When a neutral Rh-on-Si antisite in Mg3RhAl3Si2 (P31m) (54-atom cell, from the pure elements) is calculated with HSE06 (remark: doubtful: it includes the strain energy of another functional's geometry), the defect formation energy is -1.34 eV.

We ran HSE06 on a neutral vacancy on the F sublattice (site 1 of 2) in trigonal VBaKF6 (P3m1) (27-atom cell, from the pure elements) (remark: doubtful: it includes the strain energy of another functional's geometry) and found that its defect formation energy is 5.76 eV.

When a neutral vacancy on the Ga sublattice (site 2 of 6) in trigonal Ga6As5Sb (P3m1) (36-atom cell, from the pure elements) is calculated with PET-OMat-S (machine-learned potential), the defect formation energy is 2.78 eV.

When a neutral Cu-on-Pt antisite in WPt4Cu3 (C2/m) (32-atom cell, from the pure elements) is calculated with r2SCAN+SOC (remark: doubtful: it includes the strain energy of another functional's geometry), the defect formation energy is 0.76 eV.